Calculated properties

At the r²SCAN level, C-substituted InAlP<sub>2</sub> (P-4m2, 6.25% of Al atoms replaced, dopant density 6.8×10²⁰ cm⁻³) (ordered alloy host, neutral periodic dopants, undoped r2SCAN lattice kept, Wyckoff site symmetry m, no SOC) (remark: not checked against measurements; another form is close in energy, and other methods may prefer it; one dopant per cell can't show mixed charge states) shows a number of free carriers per dopant in the host's bands of 0.00.
At the r2SCAN on r2SCAN+rVV10 geometries level, Re-doped 2H-WSe<sub>2</sub> (P63/mmc) with 2% of W sites substituted (3.2×10²⁰ cm⁻³) (no SOC, bulk layered, periodic neutral dopants at the undoped r2SCAN+rVV10 lattice constants, mm2 site) (remark: not checked against measurements; another form is close in energy, and other methods may prefer it; one dopant per cell can't show mixed charge states) shows a number of free carriers per dopant in the host's bands of 0.00.
According to r²SCAN, Si3Ge (P-4m2) with Pb on 3.12% of the Ge sites (3.8×10²⁰ cm⁻³) (ordered alloy, periodic array of neutral dopants, at the undoped r2SCAN lattice, no spin-orbit coupling) (remark: not checked against measurements) has a number of free carriers per dopant in the host's bands of 0.00.
According to TASK on r2SCAN geometries, Sb-substituted GaN (P63mc, N-site dopant fraction 1.39%, dopant density 6.1×10²⁰ cm⁻³) (without spin-orbit coupling, periodic arrangement of neutral dopant atoms, undoped bulk r2SCAN cell dimensions) (remark: not checked against measurements) has a number of free carriers per dopant in the host's bands of 0.00.
According to r²SCAN, Si (Fd-3m) with O on 0.781% of the Si sites (3.9×10²⁰ cm⁻³) (periodic array of neutral dopants, at the undoped r2SCAN lattice, site symmetry mm2, no spin-orbit coupling) (remark: not checked against measurements; one dopant per cell can't show mixed charge states) has a number of free carriers per dopant in the host's bands of 0.00.
At the TASK on r2SCAN geometries level, the F-43m InAs host with scandium incorporated at 1.56% of the indium lattice positions (2.8×10²⁰ cm⁻³) (periodic doping, neutral charge state, lattice vectors held at pristine r2SCAN+rVV10 values, SOC off) (remark: not checked against measurements) shows a number of free carriers per dopant in the host's bands of 0.00.
At the r²SCAN level, rutile GeO2 (P42/mnm) with Nb on 4.17% of the Ge sites (1.5×10²¹ cm⁻³) (periodic array of neutral dopants, at the undoped r2SCAN lattice, no spin-orbit coupling) (remark: not checked against measurements; one dopant per cell can't show mixed charge states) shows a number of free carriers per dopant in the host's bands of 0.00.
According to HSE06 on r2SCAN geometries, Nb-doped MgZnO<sub>2</sub> (Pmc2₁), 12.5% Nb_Zn, 2.6×10²¹ cm⁻³ (ordered alloy host, neutral periodic dopants, undoped r2SCAN lattice kept, Wyckoff site symmetry m, no SOC) (remark: not checked against measurements; the host is distorted throughout the cell; another form is close in energy, and other methods may prefer it; one dopant per cell can't show mixed charge states) has a number of free carriers per dopant in the host's bands of 0.00.
At the LAK on r2SCAN geometries level, cubic BN (F-43m) with Ge on 1.56% of the N sites (1.3×10²¹ cm⁻³) (periodic array of neutral dopants, at the undoped r2SCAN lattice, site symmetry 3m, no spin-orbit coupling) (remark: not checked against measurements; another form is close in energy, and other methods may prefer it; one dopant per cell can't show mixed charge states) shows a number of free carriers per dopant in the host's bands of 0.00.
At the LAK on r2SCAN+rVV10 geometries level, O-doped 2H-WSe<sub>2</sub> (P63/mmc) with 2.08% of Se sites substituted (6.7×10²⁰ cm⁻³) (bulk layered structure, periodically repeated neutral impurities, r2SCAN+rVV10 lattice of the pure host, spin-orbit coupling not included) (remark: not checked against measurements) shows a number of free carriers per dopant in the host's bands of 0.00.
At the TASK on r2SCAN geometries level, monoclinic β-Ga<sub>2</sub>O<sub>3</sub> (C2/m) with 8.33% of the Ga atoms replaced by Bi (3.2×10²¹ cm⁻³) (ordered neutral dopants, site CN = 6 (O neighbors), undoped-host lattice (r2SCAN), w/o SOC) (remark: not checked against measurements; one dopant per cell can't show mixed charge states) shows a number of free carriers per dopant in the host's bands of 0.00.
According to r²SCAN, Cd-substituted 4H-SiC (P63mc, dopant concentration 7.6×10²⁰ cm⁻³, 1.56% of C positions) (neutral dopant in a periodic supercell, hexagonal site with 4 Si neighbors, undoped r2SCAN lattice parameters, 3m site symmetry, without SOC) (remark: not checked against measurements; one dopant per cell can't show mixed charge states) has a number of free carriers per dopant in the host's bands of 0.00.
According to LAK on r2SCAN geometries, Zn<sub>2</sub>SnO<sub>4</sub> (P<sub>4122</sub>) with 12.5% of the Sn sites occupied by Ge (1.5×10²¹ cm⁻³) (without spin-orbit coupling, periodic arrangement of neutral dopant atoms, undoped bulk r2SCAN cell dimensions) (remark: not checked against measurements) has a number of free carriers per dopant in the host's bands of 0.00.
According to TASK on r2SCAN geometries, the F-43m GaSb host with oxygen incorporated at 1.56% of the antimony lattice positions (2.7×10²⁰ cm⁻³) (periodic neutral doping, host r2SCAN-rVV10 lattice, site symmetry 3m, without spin-orbit coupling) (remark: not checked against measurements; another form is close in energy, and other methods may prefer it; one dopant per cell can't show mixed charge states) has a number of free carriers per dopant in the host's bands of 0.00.
According to LAK on r2SCAN geometries, β-Ga2O3 (C2/m) with Pb on 1.67% of the Ga sites (6.3×10²⁰ cm⁻³) (periodic array of neutral dopants, site beside 6 O, at the undoped r2SCAN lattice, site symmetry m, no spin-orbit coupling) (remark: not checked against measurements; another form is close in energy, and other methods may prefer it; one dopant per cell can't show mixed charge states) has a number of free carriers per dopant in the host's bands of 0.00.
At the r²SCAN level, anatase TiO<sub>2</sub> (I41/amd) doped with Sn on 6.25% of the Ti sites (1.8×10²¹ cm⁻³) (without spin-orbit coupling, periodic arrangement of neutral dopant atoms, undoped bulk r2SCAN cell dimensions) (remark: not checked against measurements) shows a number of free carriers per dopant in the host's bands of 0.00.